Formula, Symmetry, Case, Method, Remark, Result
tetragonal Ca2ScAg3, P4/mmm, "point defect Pd_{Ag} (13-fold site), doped with 8.33% palladium", HLE17, -, density of states within about 0.4 eV of the Fermi energy 0.860 states/eV per atom
tetragonal ScRhCuSi2, I-4m2, -, hybrid DFT (HSE06), -, density of states within about 0.4 eV of the Fermi energy 0.452 states/eV per atom
Fe9Co2Pt, P4/mmm, -, DFT (r2SCAN), -, density of states within about 0.4 eV of the Fermi energy 0.437 states/eV per atom; spin polarisation near the Fermi level -40.99 %; highest spin moment of any atom 3.029 Bohr magnetons
tetragonal ZrNi2Si2, I4/mmm, "point defect Cu_{Ni}, site fraction 1/10", DFT-LDA, -, density of states within about 0.4 eV of the Fermi energy 0.549 states/eV per atom
cubic Fe6NiPtN2, Fm-3m, -, DFT (PBEsol), -, density of states within about 0.4 eV of the Fermi energy 0.995 states/eV per atom; spin polarisation near the Fermi level -48.85 %; polycrystalline shear modulus in the Voigt-Reuss-Hill approximation 103.2 GPa; Hill-averaged Young's modulus 268.7 GPa; largest normal-mode wavenumber at the simulation cell's Brillouin-zone center 668.5 cm⁻¹; highest spin moment of any atom 2.388 Bohr magnetons
Hf3TaRu4, P4/mmm, "neutral Ru vacancy (14-fold site), 32-atom cell", hybrid DFT (HSE06), doubtful, density of states within about 0.4 eV of the Fermi energy 0.278 states/eV per atom
Y3Cu2Ga7, C2/m, -, vdW-DF3-opt2, -, density of states within about 0.4 eV of the Fermi energy 0.333 states/eV per atom
orthorhombic La5Pt2Sn, Fmmm, "point defect Sr_{La} (3-fold site), site fraction 1/20", HSE12s, -, density of states within about 0.4 eV of the Fermi energy 0.808 states/eV per atom
hexagonal Nb2Cu3Al, P6_3/mmc, "point defect Zr_{Nb}, site fraction 1/12", DFT (PBEsol), -, density of states within about 0.4 eV of the Fermi energy 1.081 states/eV per atom; net spin magnetization integrated over the cell 0.000 Bohr magnetons; highest spin moment of any atom 0.000 Bohr magnetons; spin polarisation near the Fermi level -10.70 %
HfZrFe4, F-43m, "Mn substituting for Fe, 1 in 16", DFT (PBEsol), -, density of states within about 0.4 eV of the Fermi energy 0.922 states/eV per atom; spin polarisation near the Fermi level -8.02 %; net spin magnetization integrated over the cell 23.68 Bohr magnetons; highest spin moment of any atom 1.766 Bohr magnetons
orthorhombic Ca2Pt3AlSi4, C222, -, rev-vdW-DF2, -, density of states within about 0.4 eV of the Fermi energy 0.360 states/eV per atom
tetragonal TaVSi2As2, P4mm, "point defect Cr_{V}, site fraction 1/4", SCAN+rVV10, -, density of states within about 0.4 eV of the Fermi energy 0.270 states/eV per atom; spin polarisation near the Fermi level 10.38 %; net spin magnetization integrated over the cell 1.407 Bohr magnetons; highest spin moment of any atom 1.770 Bohr magnetons
Cu9Al4, P-43m, -, vdW-DF3-opt1, -, density of states within about 0.4 eV of the Fermi energy 0.183 states/eV per atom
tetragonal BaRu2AsP, I4mm, -, hybrid DFT (HSE06), -, density of states within about 0.4 eV of the Fermi energy 0.262 states/eV per atom
Y4BiAs2Se, P2/m, "Zr substituting for Y (next to 3 As, 2 Bi and 1 Se), 1 in 16", rev-vdW-DF2, -, density of states within about 0.4 eV of the Fermi energy 0.308 states/eV per atom
monoclinic CoPt4Ni3Si8, Pm, "point defect Fe_{Pt} (site 1 of 4), site fraction 1/8", DFT (r2SCAN), -, density of states within about 0.4 eV of the Fermi energy 0.256 states/eV per atom
fergusonite-type europium tantalate, -, "point defect Cl_{O} (3-fold site), site fraction 1/16", DFT (r2SCAN), -, density of states within about 0.4 eV of the Fermi energy 0.250 states/eV per atom; spin polarisation near the Fermi level 100 %; net spin magnetization integrated over the cell 25 Bohr magnetons; highest spin moment of any atom 6.216 Bohr magnetons
orthorhombic CsCoS2, Immm, -, hybrid DFT (HSE06), -, density of states within about 0.4 eV of the Fermi energy 0.011 states/eV per atom; highest spin moment of any atom 2.749 Bohr magnetons
rhombohedral Li2BaCd2Ge2, R-3m, "point defect In_{Ge}, site fraction 1/8", DFT (r2SCAN), -, density of states within about 0.4 eV of the Fermi energy 0.268 states/eV per atom
orthorhombic ruthenium diboride, Pmmn, "point defect Sn_{Ru}, site fraction 1/8", LAK, -, density of states within about 0.4 eV of the Fermi energy 0.291 states/eV per atom
rock-salt ScS, Fm-3m, -, vdW-DF3-opt2, -, density of states within about 0.4 eV of the Fermi energy 0.565 states/eV per atom
trigonal ScTiIr, P31m, -, BEEF-vdW, -, density of states within about 0.4 eV of the Fermi energy 1.090 states/eV per atom
monoclinic GaAl3N3P, Cm, -, MS-B86bl, -, density of states within about 0.4 eV of the Fermi energy 0.093 states/eV per atom
rhombohedral LaNiCuGa, R3m, -, DFT (PBEsol), -, density of states within about 0.4 eV of the Fermi energy 0.706 states/eV per atom
W4MoGe5Si5, P1, -, vdW-DF3-opt1, -, density of states within about 0.4 eV of the Fermi energy 0.196 states/eV per atom
WAlC2, P3m1, "neutral C-on-Al antisite, 36-atom cell", DFT (PBEsol), -, density of states within about 0.4 eV of the Fermi energy 0.312 states/eV per atom
monoclinic ordered Sc3AsTe1.5Se0.5, C2/m, "point defect V_{Sc}[0] (next to 2 As, 1 Se and 3 Te), 36 atoms/cell", DFT (r2SCAN), -, density of states within about 0.4 eV of the Fermi energy 0.450 states/eV per atom
rhombohedral LaYAsSb, R3m, "point defect Y_{La}[0], 28 atoms/cell", vdW-DF-C09, -, density of states within about 0.4 eV of the Fermi energy 0.176 states/eV per atom
cubic Laves phase ytterbium dialuminide, -, "point defect Cd_{Al}, site fraction 1/16", r2SCAN+rVV10, -, density of states within about 0.4 eV of the Fermi energy 3.074 states/eV per atom
hexagonal TaW3S2Se6, P-6m2, "point defect P_{Se} (site 1 of 3), site fraction 1/18", GFN1-xTB (tight binding), -, density of states within about 0.4 eV of the Fermi energy 0.267 states/eV per atom
hexagonal Y3Rh2AuIn3, P-62m, "point defect Cd_{In}, doped with 5.56% cadmium", DFT (r2SCAN), -, density of states within about 0.4 eV of the Fermi energy 0.606 states/eV per atom
LaRh2O6, P-31m, -, optB88-vdW, -, density of states within about 0.4 eV of the Fermi energy 0.768 states/eV per atom; spin polarisation near the Fermi level -10.80 %; highest spin moment of any atom 0.489 Bohr magnetons